{"compound": "cubic Cu2MgO4", "space_group": "Fd-3m", "method": "DFT-r2SCAN", "shortest Mg–O bond length [Å]": 1.96, "shortest Cu–O bond length [Å]": 1.98}
{"compound": "CsLiIn2Cl8", "space_group": "R-3", "method": "r2SCAN+rVV10", "shortest In–Cl bond length [Å]": 2.38, "shortest Li–Cl bond length [Å]": 2.56, "shortest Cs–Cl bond length [Å]": 3.70}
{"compound": "ZrPd6Cu", "space_group": "P4/mmm", "method": "DFT-r2SCAN", "nearest-neighbour spacing d(Pd–Pd) [Å]": 2.73, "shortest Pd–Cu bond length [Å]": 2.75, "shortest Zr–Pd bond length [Å]": 2.78}
{"compound": "monoclinic SrAg3Bi2", "space_group": "C2/m", "method": "r2SCAN+rVV10", "nearest-neighbour spacing d(Ag–Ag) [Å]": 2.78, "shortest Ag–Bi bond length [Å]": 2.84, "shortest Sr–Bi bond length [Å]": 3.42}
{"compound": "orthorhombic La7Y3", "space_group": "Immm", "method": "DFT-r2SCAN", "shortest La–Y bond length [Å]": 3.36, "nearest-neighbour spacing d(La–La) [Å]": 3.59}
{"compound": "tetragonal Rb2TlZnCl5", "space_group": "I4/mcm", "method": "r2SCAN+rVV10", "shortest Zn–Cl bond length [Å]": 2.25, "shortest Rb–Cl bond length [Å]": 3.18, "shortest Tl–Cl bond length [Å]": 3.46}
{"compound": "TiNiSi-type LaPtSn", "method": "DFT-r2SCAN", "shortest Pt–Sn bond length [Å]": 2.75, "shortest La–Pt bond length [Å]": 3.14}
{"compound": "tetragonal Ba2ZnGa7", "space_group": "P-4m2", "method": "DFT-r2SCAN", "nearest-neighbour spacing d(Ga–Ga) [Å]": 2.63, "shortest Zn–Ga bond length [Å]": 2.65, "shortest Ba–Ga bond length [Å]": 3.45}
{"compound": "orthorhombic Ba3Ag3Zn8", "space_group": "Immm", "method": "DFT-r2SCAN", "nearest-neighbour spacing d(Zn–Zn) [Å]": 2.53, "shortest Ag–Zn bond length [Å]": 2.60, "shortest Ba–Ag bond length [Å]": 3.31, "shortest Ba–Zn bond length [Å]": 3.43}
{"compound": "orthorhombic Hf6Cr5Si7", "space_group": "Pnma", "method": "DFT-r2SCAN", "shortest Cr–Si bond length [Å]": 2.38, "shortest Hf–Si bond length [Å]": 2.64}
{"compound": "rhombohedral CaZn3", "space_group": "R-3m", "method": "DFT-r2SCAN", "nearest-neighbour spacing d(Zn–Zn) [Å]": 2.61, "shortest Ca–Zn bond length [Å]": 3.14}
{"compound": "Y4Mg2C", "space_group": "Cmmm", "method": "DFT-r2SCAN", "shortest Y–C bond length [Å]": 2.39, "nearest-neighbour spacing d(Mg–Mg) [Å]": 3.32}
{"compound": "monoclinic LaHgGe", "space_group": "C2/m", "method": "DFT-r2SCAN", "nearest-neighbour spacing d(Ge–Ge) [Å]": 2.56, "shortest Hg–Ge bond length [Å]": 2.86, "shortest La–Ge bond length [Å]": 3.20}
{"compound": "cubic FrMnF3", "space_group": "Pm-3m", "method": "r2SCAN+U", "shortest Mn–F bond length [Å]": 2.19, "shortest Fr–F bond length [Å]": 3.10}
{"compound": "Mg4Pd2In5", "space_group": "P2/m", "method": "DFT-r2SCAN", "shortest Mg–Pd bond length [Å]": 2.70, "shortest Pd–In bond length [Å]": 2.77, "nearest-neighbour spacing d(In–In) [Å]": 3.04}
{"compound": "trigonal Nb3V8Al", "space_group": "P3m1", "method": "DFT-r2SCAN", "nearest-neighbour spacing d(V–V) [Å]": 2.46, "shortest Nb–V bond length [Å]": 2.92, "shortest V–Al bond length [Å]": 2.93}
{"compound": "Ti6O7", "space_group": "P-1", "method": "r2SCAN+U", "shortest Ti–O bond length [Å]": 1.98}
{"compound": "orthorhombic BaMgAg2Ga", "space_group": "Imm2", "method": "DFT-r2SCAN", "shortest Ag–Ga bond length [Å]": 2.65, "shortest Mg–Ga bond length [Å]": 2.80, "shortest Ba–Ag bond length [Å]": 3.47}
{"compound": "tetragonal Mn2RuRh", "space_group": "P4/mmm", "method": "DFT-r2SCAN", "shortest Mn–Rh bond length [Å]": 2.61, "shortest Mn–Ru bond length [Å]": 2.61}
{"compound": "rhombohedral Sr2Cu7", "space_group": "R-3m", "method": "DFT-r2SCAN", "nearest-neighbour spacing d(Cu–Cu) [Å]": 2.48, "shortest Sr–Cu bond length [Å]": 3.07}
{"compound": "orthorhombic (NH4)2BeF4", "space_group": "Pnma", "method": "r2SCAN+rVV10", "shortest N–H bond length [Å]": 1.02, "shortest Be–F bond length [Å]": 1.54}
{"compound": "trigonal La2CeP3", "space_group": "P-3m1", "method": "r2SCAN+rVV10", "shortest Ce–P bond length [Å]": 2.96, "shortest La–P bond length [Å]": 3.01}
{"compound": "rhombohedral Co3TeO6", "space_group": "R3", "method": "r2SCAN+U", "shortest Te–O bond length [Å]": 1.93, "shortest Co–O bond length [Å]": 2.03}
{"compound": "orthorhombic Co5Si", "space_group": "Pmmn", "method": "DFT-r2SCAN", "nearest-neighbour spacing d(Co–Co) [Å]": 2.45, "shortest Co–Si bond length [Å]": 2.46}